| Formula | Symmetry | Theory | Result |
|---|---|---|---|
| Li2O7V5 | P-1 | r²SCAN | magnetic moment per atom 0.00 μB per atom |
| HfO6Pb2Ti | P4mm | r²SCANh | cell volume per atom 13.5 Å³ per atom |